First-principles data

r2SCAN-D4//ωB97X-D3(BJ) run on the gas-phase dissociative electron attachment e⁻ + Mo(C2Me2)(CO)5 → Mo(CO)5⁻ + MeC≡CMe, C2Me2: 2-butyne (remark: not checked against measurements) finished: thermodynamic energy threshold E_thr at 0 K = -1.01 eV
B2GP-PLYP-D3(BJ)//ωB97X-D3(BJ) run on the gas-phase dissociative electron attachment e⁻ + S(NHMe)(NEtMe) → S(NHMe) + NEtMe⁻ (remark: not checked against measurements) finished: thermodynamic energy threshold E_thr at 0 K = 1.47 eV
CCSD(T)//ωB97X-D3(BJ) run on TiF₃(C₂H₄)⁺ + F + 2e⁻ channel in electron ionization of gaseous TiF₄(C₂H₄) (remark: not checked against measurements; some of this molecule's thresholds have a large triples correction) finished: thermodynamic energy threshold E_thr at 0 K = 13.15 eV
PBE0-D3(BJ)//ωB97X-D3(BJ) run on gas-phase ion-pair formation e⁻ + MeSH → SMe⁺ (rearranged) + H⁻ + e⁻, parent molecule: methanethiol (remark: not checked against measurements) finished: thermodynamic energy threshold E_thr at 0 K = 10.96 eV
B2GP-PLYP-D3(BJ)//ωB97X-D3(BJ) run on gas-phase dissociative ionization e⁻ + Co(EtCp)F → Co(EtCp)⁺ + F + 2 e⁻ (remark: not checked against measurements) finished: thermodynamic energy threshold E_thr at 0 K = 11.93 eV
ωB97M-V//ωB97X-D3(BJ) run on gas-phase dissociative electron attachment e⁻ + ScH(NMe2)2 → ScH(NMe2) + NMe2⁻ (remark: not checked against measurements) finished: thermodynamic energy threshold E_thr at 0 K = 3.36 eV
CCSD(T)//ωB97X-D3(BJ) run on Cu(O₂CH)⁺ + O₂CH⁻ channel in the electron-impact ion-pair dissociation of gas-phase Cu(O₂CH)₂ (remark: not checked against measurements) finished: thermodynamic energy threshold E_thr at 0 K = 9.33 eV
B2GP-PLYP-D3(BJ)//ωB97X-D3(BJ) run on gas-phase dissociative ionization e⁻ + W(CO)5(SMe2) → W(CO)4(SMe2) + CO⁺ + 2 e⁻ (remark: not checked against measurements) finished: thermodynamic energy threshold E_thr at 0 K = 15.93 eV
CCSD(T)//ωB97X-D3(BJ) run on gas-phase dissociative ionization e⁻ + Si(SiMe3)F3 → Si(SiMe3)F2⁺ + F + 2 e⁻ (remark: not checked against measurements) finished: thermodynamic energy threshold E_thr at 0 K = 13.67 eV
ωB97M-V//ωB97X-D3(BJ) run on gas-phase dissociative electron attachment e⁻ + As(OH)(OiPr)2 → As(OH)(OiPr) + OiPr⁻ (remark: not checked against measurements) finished: thermodynamic energy threshold E_thr at 0 K = 1.73 eV
CCSD(T)//ωB97X-D3(BJ) run on gas-phase ion-pair formation e⁻ + PdCp(OH) → Pd(OH)⁻ + Cp⁺ + e⁻ (remark: not checked against measurements; a ground state's spin is unsure) finished: thermodynamic energy threshold E_thr at 0 K = 9.32 eV
CCSD(T)//ωB97X-D3(BJ) run on gas-phase dissociative ionization e⁻ + MoCl(NCMe)2 → MoCl(NCMe)⁺ + MeCN + 2 e⁻, NCMe: acetonitrile (remark: not checked against measurements; some of this molecule's thresholds have a large triples correction) finished: thermodynamic energy threshold E_thr at 0 K = 8.82 eV
PBE0-D3(BJ)//ωB97X-D3(BJ) run on Mn(CO)₃⁺ + NH₂⁻ channel in the electron-impact ion-pair dissociation of gas-phase Mn(NH₂)(CO)₃ (remark: not checked against measurements) finished: thermodynamic energy threshold E_thr at 0 K = 9.18 eV
B2GP-PLYP-D3(BJ)//ωB97X-D3(BJ) run on gas-phase ion-pair formation e⁻ + SbCl2(NEt2) → SbCl2⁻ + NEt2⁺ (rearranged) + e⁻ (remark: not checked against measurements; a ground state's spin is unsure) finished: thermodynamic energy threshold E_thr at 0 K = 5.69 eV
CCSD(T)//ωB97X-D3(BJ) run on gas-phase dissociative electron attachment e⁻ + TaCl4(NHMe) → TaCl3(NHMe) + Cl⁻ (remark: not checked against measurements) finished: thermodynamic energy threshold E_thr at 0 K = 0.35 eV
PBE0-D3(BJ)//ωB97X-D3(BJ) run on the gas-phase ion-pair formation e⁻ + V(vinyl)4 → V(vinyl)3⁺ (rearranged) + C2H3⁻ + e⁻ (remark: not checked against measurements) finished: thermodynamic energy threshold E_thr at 0 K = 8.13 eV
PBE0-D3(BJ)//ωB97X-D3(BJ) run on gas-phase ion-pair formation e⁻ + Cr(C2Me2)(CO)4 → Cr(C2Me2)(CO)3⁻ + CO⁺ + e⁻, C2Me2: 2-butyne (remark: not checked against measurements) finished: thermodynamic energy threshold E_thr at 0 K = 13.99 eV
CCSD(T)//ωB97X-D3(BJ) run on gas-phase dissociative attachment Nb(vinyl)F₄ + e⁻ → C₂H₃⁻ + NbF₄ (remark: not checked against measurements) finished: thermodynamic energy threshold E_thr at 0 K = 2.10 eV
PBE0-D3(BJ)//ωB97X-D3(BJ) run on gas-phase ion-pair formation e⁻ + LaCl3(NMe3) → LaCl2(NMe3)⁺ + Cl⁻ + e⁻ (remark: not checked against measurements) finished: thermodynamic energy threshold E_thr at 0 K = 7.02 eV
PBE0-D3(BJ)//ωB97X-D3(BJ) run on the gas-phase ion-pair formation e⁻ + W(CO)4(NCMe) → W(CO)3(NCMe)⁻ (rearranged) + CO⁺ + e⁻, NCMe: acetonitrile (remark: not checked against measurements) finished: thermodynamic energy threshold E_thr at 0 K = 13.84 eV
r2SCAN-D4//ωB97X-D3(BJ) run on gas-phase ion-pair formation e⁻ + Ti(CH2tBu)Cl3 → Ti(CH2tBu)Cl2⁺ (rearranged) + Cl⁻ + e⁻ (remark: not checked against measurements) finished: thermodynamic energy threshold E_thr at 0 K = 7.63 eV
CCSD(T)//ωB97X-D3(BJ) run on the gas-phase ion-pair formation e⁻ + MoCl5(NH2) → MoCl5⁻ + NH2⁺ + e⁻ (remark: not checked against measurements; a large triples correction) finished: thermodynamic energy threshold E_thr at 0 K = 8.55 eV
r2SCAN-D4//ωB97X-D3(BJ) run on gas-phase dissociative ionization e⁻ + Si(NMe2)(OH) → Si(OH) + NMe2⁺ (rearranged) + 2 e⁻ (remark: not checked against measurements) finished: thermodynamic energy threshold E_thr at 0 K = 9.77 eV
r2SCAN-D4//ωB97X-D3(BJ) run on gas-phase dissociative ionization e⁻ + ScH(iPr)2 → ScH(iPr)⁺ + iPr + 2 e⁻ (remark: not checked against measurements) finished: thermodynamic energy threshold E_thr at 0 K = 8.14 eV
B2GP-PLYP-D3(BJ)//ωB97X-D3(BJ) run on gas-phase ion-pair formation e⁻ + Ni(NMe2) → Ni⁻ + NMe2⁺ (rearranged) + e⁻ (remark: not checked against measurements; the double hybrid and the other functionals disagree; spin-contaminated; an electronic state is unsure) finished: thermodynamic energy threshold E_thr at 0 K = 6.06 eV
CCSD(T)//ωB97X-D3(BJ) run on gas-phase ion-pair formation e⁻ + Te(OiPr)2 → Te(OiPr)⁻ + OiPr⁺ (rearranged) + e⁻ (remark: not checked against measurements) finished: thermodynamic energy threshold E_thr at 0 K = 6.35 eV
r2SCAN-D4//ωB97X-D3(BJ) run on gas-phase DEA channel MoCl₅(thf) + e⁻ → Cl⁻ + MoCl₄(thf), thf: tetrahydrofuran (remark: not checked against measurements) finished: thermodynamic energy threshold E_thr at 0 K = -1.47 eV
PBE0-D3(BJ)//ωB97X-D3(BJ) run on gas-phase dissociative ionization e⁻ + ScH(OiPr)2 → ScH(OiPr) + OiPr⁺ (rearranged) + 2 e⁻ (remark: not checked against measurements) finished: thermodynamic energy threshold E_thr at 0 K = 10.58 eV
B2GP-PLYP-D3(BJ)//ωB97X-D3(BJ) run on the gas-phase ion-pair formation e⁻ + PtCpMe3 → PtMe3⁺ + Cp⁻ + e⁻ (remark: not checked against measurements) finished: thermodynamic energy threshold E_thr at 0 K = 8.05 eV
ωB97M-V//ωB97X-D3(BJ) run on gas-phase dissociative electron attachment e⁻ + La(NH2)(OEt)2 → La(OEt)2⁻ + NH2 (remark: not checked against measurements) finished: thermodynamic energy threshold E_thr at 0 K = 3.31 eV
B2GP-PLYP-D3(BJ)//ωB97X-D3(BJ) run on gas-phase ion-pair formation e⁻ + SbMe2(tBu) → SbMe2⁻ + tBu⁺ + e⁻ (remark: not checked against measurements) finished: thermodynamic energy threshold E_thr at 0 K = 8.07 eV
PBE0-D3(BJ)//ωB97X-D3(BJ) run on Pd(NH₂)(acac) + e⁻ → Pd(NH₂) + acac⁻ (gas-phase DEA), acac: acetylacetonato (remark: not checked against measurements) finished: thermodynamic energy threshold E_thr at 0 K = 0.20 eV